| crystal | space group | system | functional | remark | result |
|---|---|---|---|---|---|
| (101̄1) Mn₃Ge surface | No. 194 | 12.0 Å thick film | HSE | - | net magnetic moment μ 2.61 μB/atom |
| Ta₄ReMo₂Ir | No. 47 | - | WC | - | electronic DOS in a window of about ±0.4 eV centered on the Fermi energy 0.477 states/eV per atom |
| (100) Ti₈Si surface | No. 139 | 8.6 Å thick film | WC | - | work function 2.87 eV |
| FeNiSe₄ | No. 12 | freestanding sheet, 1L | HSE | doubtful: it includes the strain energy of another functional's geometry | formation energy per atom -0.24 eV atom⁻¹ |